First-principles data

When the gas-phase reaction PCl2(OH) → PCl2 + OH is calculated with PBE0-D3(BJ) (remark: not checked against measurements), the enthalpy of bond dissociation at 298 K is 391.3 kJ/mol and the ΔS_rxn at 298 K and 1 bar is 156 J/(mol K). We ran RPBE//r2SCAN+rVV10 on an inhibitor layer of benzaldehyde (bound by benzaldehyde → C7H5O* + ½ H2) on clean (0001) facet of Ru (surface cell area 1.57 nm²) (remark: r2SCAN+rVV10 missed its lab check on layers' densities and losses) and found that its reaction energy per added molecule from 0 to 0.6 per nm² is -0.72 eV, its reaction energy per added molecule from 0.6 to 1.3 per nm² is -0.58 eV, its reaction energy per added molecule from 1.3 to 1.9 per nm² is -0.29 eV, its reaction energy per added molecule from 1.9 to 2.5 per nm² is 0.37 eV and its reaction energy per added molecule from 2.5 to 3.2 per nm² is 0.99 eV. When gaseous TiCl4(OMe2) (name: tetrachloro(dimethyl ether)titanium) is calculated with ωB97M-V//ωB97X-D3(BJ), the Cl 3p character of the vertically ionized orbital is 98 % and the rms radius of the orbital vacated by ionization without geometry relaxation is 2.1 Å. We ran r²SCAN on Mg-substituted InP (F-43m, In-site dopant fraction 6.25%, dopant concentration 1.2×10²¹ cm⁻³) (periodically repeated neutral impurity, at the pure host's r2SCAN+rVV10 lattice constants, SOC not included) (remark: not checked against measurements) and found that its Fermi energy below the valence band edge for jellium doping of the pure host to the same hole density is 0.271 eV. When an O atom (bonded to 1 In and 3 Zn at 1.96 to 2.10 Å) in amorphous In-Zn oxide (In:Zn = 1:3) (defect-free, quenched sample 3) is calculated with HSE06 on r2SCAN geometries (remark: such values missed their lab check; a learned potential made the glass), the C_Q (e²qQ/h) of ¹⁷O is 1.63 MHz. When Au on In's site in bixbyite In2O3 (Ia-3) (charge +2, on the In site with 6 O at 2.18 Å) is calculated with r²SCAN, the 6-atom average of the O net atomic charge (Bader) at 2.0 Å from the defect center is -1.06 e, the 6-atom average of the In net atomic charge (Bader) at 3.4 Å from the defect center is 1.93 e and the 3-atom average of the In net atomic charge (Bader) at 3.9 Å from the defect center is 1.93 e. When Zr(NMe2)4 adsorbed on bare C54-TiSi2(001) (coverage 0.64 per nm², intact) is calculated with r2SCAN+rVV10 (remark: not checked against measurements; the thin slab distorts; the surface is metastable, as it has a lower form; a bond of the surface opens), the adsorption energy, defined as E(adsorbate/surface) − E(surface) − E(free adsorbate) is -3.63 eV. When an interstitial Mg atom in amorphous hydrogenated silicon nitride, a-SiN:H, containing 20 at.% H (q = 0, mean over supercells) is calculated with r2SCAN+rVV10 on r2SCAN geometries (remark: not checked against measurements; the glass is a bond-switching model; the guest binds to a flaw of the glass in some cells; a lower path may be missing), the E_m for migration 10 Å away from the lowest-energy site is 3.00 eV.